Computed values

At the PBE+D3 level, a two-dimensional structure of Ca1 Cl4 Mg1 (No. 10) (2 layers) shows an E_vac − E_VBM of 8.3 eV.

According to r²SCAN, the (112̄0) Al3 As1 P2 surface (No. 156) (5.9 Å film) has an E_vac − E_VBM of 5.7 eV.

According to rSCAN, the (010) Ge4 Se2 Sn1 Te3 surface (No. 8) (4.1 Å film) has an E_vac − E_VBM of 4.8 eV.

At the GGA-PBEsol level, a neutral missing selenium atom (V_Se) (site 1 of 4) in a sheet of Bi4 Ge1 Se4 Sn1 Te4 (28-atom cell) (remark: doubtful) shows an E_vac − E_VBM of 4.9 eV.

According to HSE06@PBE, the (100) Ge1 O4 Sn1 surface (No. 65) (12.9 Å film) has an E_vac − E_VBM of 9.3 eV.

At the PBE+D3 level, the (010) Cl1 N1 Zn2 surface (No. 33) (10.9 Å film) shows an E_vac − E_VBM of 6.2 eV.

At the DFT-LDA level, the (100) Al1 In1 N2 surface (No. 33) (14.3 Å film) shows an E_vac − E_VBM of 5.5 eV.

At the r²SCAN level, a two-dimensional structure of CdI2-type HfS₂ (1 layer) shows an E_vac − E_VBM of 6.7 eV.